First-principles data

- Ru(CH2CHCHCH2)(PhEt) adsorbed on Ru(10-15), PhEt: ethylbenzene: r2SCAN+rVV10//rev-vdW-DF2 (remark: the same calculation in rev-vdW-DF2 missed its lab check) binding energy to the surface (negative if bound) -5.07 eV, formation energy referenced to solid Ru and gas-phase CH4 and H2 9.53 eV
- amorphous SiO2 with 4.1 OH per nm², reaction O-H* + MoO2Cl2 → O-MoO2Cl* + HCl at a full inhibitor layer of bis(dimethylamino)dimethylsilane (bound by SiMe2(NMe2)2 + H* → SiC4H12N* + C2H7N; 2.1 per nm²), 1.45 nm² cell, gas at 10 Pa: transition-state theory on r2SCAN+rVV10 (remark: not checked against measurements; one patch of a glass that a learned potential made; the slab has a lower form; with estimated vibrations) log10 of net reaction events per site per second at 250 °C, disregarding competing reactions 0.0, log10 of net reaction events per site per second at 400 °C, disregarding competing reactions -0.1, log10 of net reaction events per site per second at 550 °C, disregarding competing reactions -0.2
- MoOI2* → MoOI* + I* on the Si-terminated Mo3Si(110) surface: r2SCAN+rVV10//rev-vdW-DF2 (remark: the same calculation in rev-vdW-DF2 missed its lab check) forward activation barrier from the adsorbed reactant 0.31 eV
- amorphous In-Ga-Zn-O (In:Ga:Zn = 1:3:6), O atom (neighbours Ga at 1.88 Å (which has 3 O), Zn at 2.07 Å (4 O), Zn at 2.08 Å (4 O), In at 2.20 Å (5 O); 2.66 Å from the defect) at an O vacancy (charge +1; the missing O was bonded to 1 In, 1 Ga and 2 Zn; nearest metals Ga at 1.8 Å, In at 2.0 Å, Zn at 2.1 Å, Zn at 2.1 Å and Zn at 3.5 Å): LAK on r2SCAN geometries (remark: not checked against measurements; a learned potential made the glass; this form is never the stable one in HSE06) isotropic ¹⁷O hyperfine constant a_iso -74.4 MHz, ¹⁷O hyperfine principal value (smallest in magnitude) -63.5 MHz, principal ¹⁷O hyperfine coupling constant of intermediate magnitude -63.7 MHz, largest-magnitude principal value of the ¹⁷O hyperfine tensor -96.1 MHz
- Cu-substituted hexagonal MoSi2(10-11) (one Mo site, 4.6 Å below the Si-terminated surface): r2SCAN+rVV10 on rescaled rev-vdW-DF2 geometries (remark: the same calculation in rev-vdW-DF2 missed its lab check on pure metals) Cu_Mo defect formation energy with chemical potentials from solid Cu and solid Mo 2.99 eV
- hydroxylated monoclinic HfO2(-111), with 2.3 terminal OH and 2.3 bridging OH per nm², band of the bend of OH bonded to Hf (one mode per cell) at the reacting site before the step O-H* + HfCl4 → O-HfCl3* + HCl, 1.3 nm² cell: r2SCAN+rVV10 (remark: not checked against measurements) surface-normal component of the infrared intensity per cell 28 km/mol
- a-HfO2/a-InGa3Zn2O8 interface with a nearby oxygen vacancy, 5.5 Å into the amorphous HfO2 from interface 2, total charge 0, reaction: the O vacancy + H2 → 2 H on its cations: r2SCAN+rVV10 (remark: one path at one site in one model; the H2 is bound to the site; may include a change elsewhere in the stack; more than one step, with one saddle converged; a lower spin state wasn't relaxed; not checked against measurements) backward barrier 2.29 eV
- Σ3 (111)[1-10] symmetric tilt grain boundary in bcc Ta: LAK + Landauer transport (remark: the same calculation in r2SCAN missed its lab check; a lower structure may exist; may depend on the cell's size) specific resistance 1.09 fΩ m², average reflection probability R 64.1 %, areal Landauer conductance 0.5866 ×10¹⁵ S/m²
- N + Hg system (two neutral atoms in free space), collision treated classically, repulsive wall only, lowest state found, as a function of relative translational energy: scalar-relativistic ωB97M-V (remark: not checked against measurements) diffusion cross-section Q⁽¹⁾ at E = 100 eV 2.98 Å², diffusion cross-section Q⁽¹⁾ at E = 300 eV 1.79 Å², diffusion cross-section Q⁽¹⁾ at E = 1000 eV 0.926 Å², diffusion cross-section Q⁽¹⁾ at E = 3000 eV 0.440 Å²
- elemental silicon-I, substitutional Te impurity neighboring a H interstitial defect, charge +1, C3v symmetry, local vibrational mode: the highest of 2, mainly a stretch of Si-H: r2SCAN meta-GGA KE(defect H)/KE(mode) 0.97, fraction of the mode's kinetic energy on a Si atom 1.52 Å from the defect's H atom 0.03, vibration angle of the defect's H atom from a ⟨111⟩ direction 0 degrees
- gaseous RuI2(CO), name: carbonyldiiodoruthenium: binary-encounter-Bethe (BEB) theory on Hartree-Fock orbitals with an ωB97M-V threshold (remark: not checked against measurements; Hartree-Fock's electronic state may differ from DFT's) total ionization cross section at an incident electron energy of 10 eV 0.173 Å², total ionization cross section at an incident electron energy of 12 eV 1.66 Å², total ionization cross section at an incident electron energy of 15 eV 4.44 Å², total ionization cross section at an incident electron energy of 20 eV 8.30 Å², total ionization cross section at an incident electron energy of 30 eV 13.2 Å², total ionization cross section at an incident electron energy of 50 eV 16.4 Å²
- single interstitial Mo atom in a-Zn2SiO4, defect charge +4, E_F at mid-gap, mean over cells (lowest-energy site in each): DD-PBE0 on r2SCAN geometries (remark: not checked against measurements; a learned potential made the glass) solution energy relative to an isolated Mo atom -5.97 eV
- LaAuAl intermetallic (space group Pnma, #62), crystal structure from r²SCAN, cell edges b, c, a in order of increasing length: LAK + Boltzmann transport with a constant relaxation time (remark: the same calculation in r2SCAN missed its lab check on Hall coefficients for a constant mean free path) 295 K ordinary Hall coeff. (low field, B along a, − for electrons, + for holes) 3.99 ×10⁻¹⁰ m³/C, initial slope dρ_H/dB of the ordinary Hall resistivity for B ∥ b at 295 K (negative if electron-like) -3.61 ×10⁻¹⁰ m³/C, weak-field ordinary Hall constant at 295 K for a c-axis field (positive if hole-like) 1.86 ×10⁻¹⁰ m³/C, direction-averaged initial slope dρ_H/dB of the ordinary Hall resistivity at 295 K (negative if electron-like) 0.747 ×10⁻¹⁰ m³/C
- β-Si3N4 (0001) surface with NH2 and NH densities of 6.0 and 6.0 nm⁻², respectively, reaction N-H* + Ta(NtBu)(NEt2)3 → N-Ta(NtBu)(NEt2)2* + HNEt2 (first ligand exchange), in-plane supercell area 1.50 nm²: transition-state theory on ωB97M-V//r2SCAN+rVV10 (remark: r2SCAN+rVV10 missed its lab check on barriers) log10 of the surface reaction rate constant in s⁻¹, starting from the adsorbed state, at 100 °C -5.4, log10 of the surface reaction rate constant in s⁻¹, starting from the adsorbed state, at 200 °C -1.5, log10 of the surface reaction rate constant in s⁻¹, starting from the adsorbed state, at 300 °C 0.9, log10 of the surface reaction rate constant in s⁻¹, starting from the adsorbed state, at 400 °C 2.7
- H_i in low-density a-InGaZnO4 (ρ = 4.75 g/cm³), sample mean, E_F at the conduction-band edge, referenced to ½H2: HSE06 (relaxed in HSE06) (remark: a learned potential made the glass; the activation energy is too high, to judge by measurements) formation plus migration energy for long-range diffusion, from the lowest-energy site, charge state +1 0.64 eV
- Pt at the Cu(111)/β-Si3N4(0001) coincidence interface, 1 solute per 0.50 nm², 9:1 surface unit cell match, twist angle 0°, Si3N4 strain -0.3% and -0.3%: r2SCAN meta-GGA (remark: not checked against measurements; an idealized interface, with no sites tried inside the Si3N4) segregation energy at the most stable site, relative to a substitutional site in bulk Cu (negative = favorable segregation) -0.17 eV
- hydroxylated anatase TiO2(001) surface (4.7 terminal OH/nm²), reacted MoF6 (split into F5MoO (with O from the slab, on Ti) and F (on Ti)), adsorption density 0.78 nm⁻²: r2SCAN on r2SCAN+rVV10 geometries (remark: the real surface's full reconstruction is left out; other products may be lower) vacuum level (VL) shift due to the adsorbate, referenced to the adsorbate-free surface -0.13 eV
- Hf(NEtMe)4 adsorbed on a free monolayer of MoS2, with one top S in 16 missing, non-dissociative adsorption, θ = 0.72 nm⁻²: rev-vdW-DF2//r2SCAN+rVV10 (remark: not checked against measurements; the gap nearly closes, so it's sensitive to the cell and method) ΔE_ads (negative means binding) -0.96 eV
- the gas-phase dissociative electron attachment e⁻ + CF3CHO → CF2CHO⁻ + F, parent molecule: trifluoroacetaldehyde: CCSD(T)//ωB97X-D3(BJ) (remark: not checked against measurements) thermochemical threshold at 0 K 3.16 eV
- a free-standing (001) film of 12 cation layers cut from polar orthorhombic (Pca21) ZrO2, polar axis c, with 2 H2O taken up on each face and 1 × (H⁺ taken off on the positive face and H⁺ added on the negative face) per 27 Å² cell: one-shot HSE06 on r2SCAN+rVV10 orbitals and geometries (remark: not checked against measurements; rough, as the bare film leaves this phase) ΔE_ads per cell for H2O on the clean film (negative for exothermic adsorption) -5.087 eV
- indium aluminum nitride InAl7N8 (space group Cm, #8), Zr-on-Al substitution, ordered alloy, Wyckoff position 4b, coordinated by 4 N at an average distance of 1.90 Å: DD-RSH-CAM (remark: this method missed its lab check on levels) emission bandwidth at 300 K for hole capture by a center of charge 0 0.63 eV
- extra H atom at an interstitial site in an amorphous SiO2 stack between TaN(001) electrodes, O-enriched by 4.0 per nm², d = 1.6 Å from the electrode's outermost plane, interface 1, 8.0×10¹³ cm^-2: GGA-PBEsol (remark: one site in one model) ΔN_Bader of the electrode due to the defect (positive for electrons gained) -0.29, Q_Bader(H) -0.41 e
- a shorted capacitor of wurtzite Al0.75Sc0.25N (0001) between N-ended TaN(111) electrodes, 8 cation planes thick, ordered alloy with zigzag chains of the rarer cation, rock-salt TaN strained to fit the film, abrupt single-domain model, planes counted from the interface that the polarization points away from: r2SCAN+rVV10 (remark: not checked against measurements; an electrode reconstructed) out-of-plane polar offset Δz(cation–anion) at cation plane 7 0.55 Å, out-of-plane polar offset Δz(cation–anion) at cation plane 8 0.56 Å
- gas-phase reaction CF3C(O)CCOH → OHCCCO + CF3: PBE0-D3(BJ) (remark: not checked against measurements) 298 K enthalpy of reaction 275.5 kJ/mol, ΔrS at 298 K, 1 bar 182 J/(mol K)